1. CaPd3Si2 (Imm2), Y substituting for Ca (site 2 of 2), 1 in 6: r²SCAN density of electronic states g(E) within roughly 0.4 eV on either side of the Fermi level 0.369 states/eV per atom
2. Ti6GaSn2 intermetallic (P31m): HSE06 density of electronic states g(E) within roughly 0.4 eV on either side of the Fermi level 0.621 states/eV per atom